DFT results

With r²SCAN, we obtain for monoclinic Ag3Au4Al2 intermetallic in C2/m an interband imaginary permittivity ε″ at 3 eV of 7.6 and an interband imaginary permittivity ε″ at 5 eV of 4.2. With r²SCAN+rVV10, we obtain for tetragonal La2MgNiBi intermetallic in P4/mmm an interband imaginary permittivity ε″ at 3 eV of 14 and an interband imaginary permittivity ε″ at 5 eV of 6.9. Calculations on tetragonal Ti2TaNb intermetallic in P4/mmm with r²SCAN yield an interband imaginary permittivity ε″ at 0.5 eV of 81, an interband imaginary permittivity ε″ at 0.75 eV of 61, an interband imaginary permittivity ε″ at 1 eV of 59, an interband imaginary permittivity ε″ at 1.25 eV of 29, an interband imaginary permittivity ε″ at 1.5 eV of 17 and an interband imaginary permittivity ε″ at 2 eV of 12. Calculations on tetragonal MgCuAu14 intermetallic in P4/mmm with r²SCAN yield an interband imaginary permittivity ε″ at 3 eV of 8.7 and an interband imaginary permittivity ε″ at 5 eV of 4.7. Calculations on trigonal La3MgP2N6 in P-3m1 with r²SCAN yield an interband imaginary permittivity ε″ at 3 eV of 2.8 and an interband imaginary permittivity ε″ at 5 eV of 6.6. With r²SCAN, we obtain for orthorhombic VPN3 in Amm2 an interband imaginary permittivity ε″ at 3 eV of 4.8 and an interband imaginary permittivity ε″ at 5 eV of 4.4. Calculations on Pd3Pt4Ge in I4/mmm with r²SCAN yield an interband imaginary permittivity ε″ at 3 eV of 14 and an interband imaginary permittivity ε″ at 5 eV of 6.0. Calculations on monoclinic C8H24Br3N4O4Pd in C2 with r²SCAN+rVV10 yield an interband imaginary permittivity ε″ at 0.5 eV of 0.00, an interband imaginary permittivity ε″ at 0.75 eV of 0.00, an interband imaginary permittivity ε″ at 1 eV of 0.00, an interband imaginary permittivity ε″ at 1.25 eV of 0.01, an interband imaginary permittivity ε″ at 1.5 eV of 0.08 and an interband imaginary permittivity ε″ at 2 eV of 0.13. Calculations on tetragonal Nb5Rh4Pt intermetallic in P4/mmm with r²SCAN yield an interband imaginary permittivity ε″ at 0.5 eV of 55, an interband imaginary permittivity ε″ at 0.75 eV of 33, an interband imaginary permittivity ε″ at 1 eV of 25, an interband imaginary permittivity ε″ at 1.25 eV of 23, an interband imaginary permittivity ε″ at 1.5 eV of 26 and an interband imaginary permittivity ε″ at 2 eV of 35. With r²SCAN, we obtain for La3Ni2Rh2Si4 in Immm an interband imaginary permittivity ε″ at 0.5 eV of 71, an interband imaginary permittivity ε″ at 0.75 eV of 53, an interband imaginary permittivity ε″ at 1 eV of 36, an interband imaginary permittivity ε″ at 1.25 eV of 26, an interband imaginary permittivity ε″ at 1.5 eV of 17 and an interband imaginary permittivity ε″ at 2 eV of 13. Calculations on monoclinic Sc4GaAsSe2 in P2/m with r²SCAN yield an interband imaginary permittivity ε″ at 0.5 eV of 33, an interband imaginary permittivity ε″ at 0.75 eV of 29, an interband imaginary permittivity ε″ at 1 eV of 19, an interband imaginary permittivity ε″ at 1.25 eV of 15, an interband imaginary permittivity ε″ at 1.5 eV of 14 and an interband imaginary permittivity ε″ at 2 eV of 11. With r²SCAN, we obtain for orthorhombic Sr3Zn2Sn3 intermetallic in Cmcm an interband imaginary permittivity ε″ at 3 eV of 16 and an interband imaginary permittivity ε″ at 5 eV of 5.0. Calculations on SrCu2AgSb2 in P-3m1 with r²SCAN yield an interband imaginary permittivity ε″ at 3 eV of 14 and an interband imaginary permittivity ε″ at 5 eV of 7.5. Calculations on orthorhombic hafnium tantalum carbide Hf2TaC3 in Pnma with r²SCAN yield an interband imaginary permittivity ε″ at 0.5 eV of 44, an interband imaginary permittivity ε″ at 0.75 eV of 15, an interband imaginary permittivity ε″ at 1 eV of 8.6, an interband imaginary permittivity ε″ at 1.25 eV of 6.2, an interband imaginary permittivity ε″ at 1.5 eV of 5.3 and an interband imaginary permittivity ε″ at 2 eV of 5.5. Calculations on monoclinic barium iridium sulfide Ba2IrS in P2_1/m with r²SCAN+rVV10 yield an interband imaginary permittivity ε″ at 3 eV of 5.9 and an interband imaginary permittivity ε″ at 5 eV of 5.6. With r²SCAN, we obtain for tetragonal Sr2NiZn7 intermetallic in P-4m2 an interband imaginary permittivity ε″ at 0.5 eV of 76, an interband imaginary permittivity ε″ at 0.75 eV of 48, an interband imaginary permittivity ε″ at 1 eV of 35, an interband imaginary permittivity ε″ at 1.25 eV of 26, an interband imaginary permittivity ε″ at 1.5 eV of 23 and an interband imaginary permittivity ε″ at 2 eV of 13. Calculations on tetragonal Ti3Co4Sn intermetallic in P4/mmm with r²SCAN yield an interband imaginary permittivity ε″ at 3 eV of 24 and an interband imaginary permittivity ε″ at 5 eV of 9.7. With r²SCAN, we obtain for Rh2Te in Pnma an interband imaginary permittivity ε″ at 0.5 eV of 34, an interband imaginary permittivity ε″ at 0.75 eV of 33, an interband imaginary permittivity ε″ at 1 eV of 34, an interband imaginary permittivity ε″ at 1.25 eV of 33, an interband imaginary permittivity ε″ at 1.5 eV of 26 and an interband imaginary permittivity ε″ at 2 eV of 21. Calculations on orthorhombic Mg2ZnAl intermetallic in Pmmm with r²SCAN yield an interband imaginary permittivity ε″ at 0.5 eV of 141, an interband imaginary permittivity ε″ at 0.75 eV of 53, an interband imaginary permittivity ε″ at 1 eV of 32, an interband imaginary permittivity ε″ at 1.25 eV of 29, an interband imaginary permittivity ε″ at 1.5 eV of 24 and an interband imaginary permittivity ε″ at 2 eV of 26. Calculations on hexagonal DyNiZn intermetallic in P-62m with r²SCAN yield an interband imaginary permittivity ε″ at 0.5 eV of 109, an interband imaginary permittivity ε″ at 0.75 eV of 57, an interband imaginary permittivity ε″ at 1 eV of 36, an interband imaginary permittivity ε″ at 1.25 eV of 31, an interband imaginary permittivity ε″ at 1.5 eV of 20 and an interband imaginary permittivity ε″ at 2 eV of 18. Calculations on orthorhombic YCuGa2 intermetallic in Cmmm with r²SCAN yield an interband imaginary permittivity ε″ at 0.5 eV of 34, an interband imaginary permittivity ε″ at 0.75 eV of 28, an interband imaginary permittivity ε″ at 1 eV of 21, an interband imaginary permittivity ε″ at 1.25 eV of 17, an interband imaginary permittivity ε″ at 1.5 eV of 13 and an interband imaginary permittivity ε″ at 2 eV of 11. With r²SCAN, we obtain for orthorhombic TaFeGa intermetallic in Imma an interband imaginary permittivity ε″ at 0.5 eV of 61, an interband imaginary permittivity ε″ at 0.75 eV of 44, an interband imaginary permittivity ε″ at 1 eV of 35, an interband imaginary permittivity ε″ at 1.25 eV of 30, an interband imaginary permittivity ε″ at 1.5 eV of 26 and an interband imaginary permittivity ε″ at 2 eV of 21. With r²SCAN, we obtain for SrIrIn2 in Cmcm an interband imaginary permittivity ε″ at 3 eV of 10 and an interband imaginary permittivity ε″ at 5 eV of 4.8. With r²SCAN+rVV10, we obtain for orthorhombic calcium indium arsenide CaIn2As in Amm2 an interband imaginary permittivity ε″ at 3 eV of 15 and an interband imaginary permittivity ε″ at 5 eV of 5.5.